DFT results

We ran r2SCAN + Kubo-Greenwood on PBEsol geometries on a random distribution of V on the Al sublattice of NiAl (No. 221) (defect concentration 11.8 per 100 sites overall, 24% on the Al sublattice, FM starting configuration, frozen lattice, orientationally averaged, 1/ρ = 1/ρ_↑ + 1/ρ_↓) (remark: spin mixing could raise it; this functional tends to overestimate metals' moments) and found that its ρ<sub>0</sub> is 103 micro-ohm cm and its residual electrical resistivity normalized by defect concentration is 8.7 μΩ cm per % of sites.

We ran LDA + Kubo-Greenwood on PBEsol geometries on a-Ti<sub>60</sub>W<sub>15</sub>N<sub>25</sub> (quenched from the melt, no thermal motion) (remark: the same calculation in r2SCAN missed its lab check on glasses; a learned potential made the glass) and found that its ρ<sub>res</sub> is 179 micro-ohm cm.

We ran r2SCAN + Kubo-Greenwood on PBEsol geometries on randomly distributed C interstitials in Ni<sub>2</sub>Si (No. 62) (N<sub>defects</sub>/N<sub>sites</sub> = 6.2/100, static ions, directional average) (remark: not checked against measurements) and found that its ρ<sub>0</sub> is 72.0 micro-ohm cm and its residual electrical resistivity normalized by defect concentration is 12 μΩ cm per % of sites.

We ran r2SCAN + Kubo-Greenwood on PBEsol geometries on randomly distributed Cu_Ti substitutional defects in TiN (No. 225) (12.0 defects per 100 lattice sites, i.e. 24% of the Ti sublattice, static lattice, directionally averaged) and found that its ρ<sub>0</sub> is 257 micro-ohm cm and its residual electrical resistivity normalized by defect concentration is 21 μΩ cm per % of sites.

We ran LDA + Kubo-Greenwood on PBEsol geometries on a-Ta<sub>45</sub>Al<sub>30</sub>N<sub>25</sub> (quenched from the melt, no thermal motion) (remark: the same calculation in r2SCAN missed its lab check on glasses; a learned potential made the glass) and found that its ρ<sub>res</sub> is 216 micro-ohm cm.

We ran PBEsol + Kubo-Greenwood on randomly distributed C interstitials in TiSi (No. 62) (N<sub>defects</sub>/N<sub>sites</sub> = 6.2/100, static ions, directional average) (remark: not checked against measurements; may be somewhat high, as the method gives the perfect crystal a resistivity too; the host has few or slow carriers, so it may be off severalfold; the interstitials may not be on their most stable site) and found that its ρ<sub>0</sub> is 130 micro-ohm cm and its residual electrical resistivity normalized by defect concentration is 21 μΩ cm per % of sites.

When randomly placed Ta atoms on Rh sites in Rh (Fm-3m) (12.0 per 100 lattice sites, atoms at rest, averaged over directions) is calculated with PBEsol + Kubo-Greenwood, the ρ<sub>0</sub> is 34.4 micro-ohm cm and the residual electrical resistivity normalized by defect concentration is 2.9 μΩ cm per % of sites.

When randomly distributed Pt_Ni substitutional defects in NiSi<sub>2</sub> (No. 225) (12.1 defects per 100 lattice sites, i.e. 36% of the Ni sublattice, static lattice, directionally averaged) is calculated with LDA + Kubo-Greenwood on PBEsol geometries, the ρ<sub>0</sub> is 34.6 micro-ohm cm and the residual electrical resistivity normalized by defect concentration is 2.9 μΩ cm per % of sites.

We ran LDA + Kubo-Greenwood on PBEsol geometries on randomly distributed Zr_Ti substitutional defects in TiSi<sub>2</sub> (No. 70) (6.2 defects per 100 lattice sites, i.e. 19% of the Ti sublattice, static lattice, directionally averaged) (remark: the extrapolation to zero broadening is over 20% unsure; unreliable and perhaps mostly an artifact, as the method gives even the perfect crystal a sizable resistivity) and found that its ρ<sub>0</sub> is 3.6 micro-ohm cm and its residual electrical resistivity normalized by defect concentration is 0.58 μΩ cm per % of sites.

We ran r2SCAN + Kubo-Greenwood on PBEsol geometries on randomly distributed In_Si substitutional defects in CoSi<sub>2</sub> (No. 225) (2.9 defects per 100 lattice sites, i.e. 4% of the Si sublattice, static lattice, directionally averaged) and found that its ρ<sub>0</sub> is 10.6 micro-ohm cm and its residual electrical resistivity normalized by defect concentration is 3.7 μΩ cm per % of sites.

We ran PBEsol + Kubo-Greenwood on randomly placed W atoms on Ta sites in Ta (Im-3m) (25.0 per 100 lattice sites, atoms at rest, averaged over directions) and found that its ρ<sub>0</sub> is 7.1 micro-ohm cm and its residual electrical resistivity normalized by defect concentration is 0.28 μΩ cm per % of sites.

When randomly distributed Ti_Al substitutional defects in RhAl (No. 221) (11.8 defects per 100 lattice sites, i.e. 24% of the Al sublattice, static lattice, directionally averaged) is calculated with r2SCAN + Kubo-Greenwood on PBEsol geometries, the ρ<sub>0</sub> is 92.2 micro-ohm cm and the residual electrical resistivity normalized by defect concentration is 7.8 μΩ cm per % of sites.